First-principles data

According to r²SCAN on r²SCAN+rVV10 geometries, a freestanding ZrO₂ membrane with (111) faces and 6 cation layers, derived from the polar oIII polymorph (Pca2_1) (P ∥ c, 1 OH⁻ (positive face) and 1 H⁺ (negative face) per 46 Å² cell, with 2 Al in place of Zr and 1 missing O, dopants in the +P face's outermost cation layer) (remark: not checked against measurements; includes a lasting rearrangement of the host) has a solution energy (taking up corundum and giving off monoclinic ZrO2) of 0.494 eV per Al.